{"compound": "WMoS₄", "system": "nanosheet, under +2% of biaxial strain in its plane", "method": "SCAN", "E_vac − E_VBM [eV]": 5.93}
{"compound": "(112̄0) Ga₂AlSb₃ surface", "space_group": "P3m1, trigonal", "system": "4.3 Å film", "method": "r²SCAN", "E_vac − E_VBM [eV]": 5.10}
{"compound": "(112̄0) HgAs₂O₆ surface", "space_group": "P3̄1m, trigonal", "system": "9.9 Å film", "method": "GGA-PBE", "E_vac − E_VBM [eV]": 7.10}
{"compound": "(010) Sn₂STe surface", "space_group": "Cm, monoclinic", "system": "4.3 Å film", "method": "HSE06@PBE", "E_vac − E_VBM [eV]": 5.09}
{"compound": "(112̄0) CdGeN₂ surface", "space_group": "P3m1, trigonal", "system": "9.8 Å film", "method": "WC", "E_vac − E_VBM [eV]": 4.91}
{"compound": "MgZnO2", "space_group": "C2/m", "system": "(010) surface, 7.6 Å film", "method": "GGA-PBEsol", "E_vac − E_VBM [eV]": 4.88}
{"compound": "AsSbSTe₂", "system": "nanosheet, under +1.6% of biaxial strain in its plane", "method": "LDA", "remark": "doubtful", "E_vac − E_VBM [eV]": 6.00}
{"compound": "WMoO₆", "space_group": "Pm, monoclinic", "system": "nanosheet, 2 layers", "method": "HSE06@PBE", "remark": "doubtful", "E_vac − E_VBM [eV]": 9.96}